DFT results

At the r2SCAN on r2SCAN+rVV10 geometries level, an O atom (in OH; bonded to H, and to 2 La of the surface; accepting an H bond from O) of reacted H2O2 (split into 2 × OH (on La)) on bare hexagonal La2O3(0001) (coverage 0.83 per nm²) (remark: other products may be lower; a little less sure, as it converged slowly) shows an O Bader charge (core-hole state, incl. hole charge) of -0.84 e and a Bader electron gain ΔN of the adsorbate in response to core ionization (overestimates the transferred charge) of 0.22. At the r2SCAN on r2SCAN+rVV10 geometries level, a surface O atom (bonded to H and Si, and to Zr of the adsorbate; 0.1 Å above the adsorbate-free surface's top heavy atom) beside the adsorbed product of the step O-Zr(NMe2)3* + O → O-Zr(NMe2)2(NMeCH2)* + OH (earlier: Zr(NMe2)4 binds at O-H and loses NMe2 as HNMe2) on α-cristobalite SiO2(101) with 4.9 single silanols per nm² (coverage 0.61 per nm²) (remark: the product may have lower forms) shows an atoms-in-molecules (AIM) charge on O in the ground state of -1.48 e and an O Bader charge (core-hole state, incl. hole charge) of -0.90 e. At the DFT (r2SCAN) level, Ti substituting for Hf neighboring Si substituting for Hf in monoclinic HfO₂ (charge 0, atom: O with 1 Si at 1.69 Å and 2 Hf at 2.31 to 2.37 Å, 1.7 Å from the defect) shows a QTAIM atomic charge of O in the ground state of -1.50 e and a shift in the QTAIM atomic charge of O from its value in the defect-free crystal of -0.15 e. At the r2SCAN on r2SCAN+rVV10 geometries level, a surface O atom (bonded to H and Zn, and to Zn of the adsorbate; accepting an H bond from O; 0.1 Å above the adsorbate-free surface's top heavy atom) beside the adsorbed product of the step O-H* + ZnEt2 → O-ZnEt* + C2H6 on hydroxylated ZnO(10-10) surface of wurtzite with 3.0 terminal OH, 3.0 bridging OH and 3.0 H₂O molecules per nm² (coverage = 0.75/nm2) (remark: the product may have lower forms) shows an atoms-in-molecules (AIM) charge on O in the ground state of -1.28 e and an O Bader charge (core-hole state, incl. hole charge) of -0.83 e.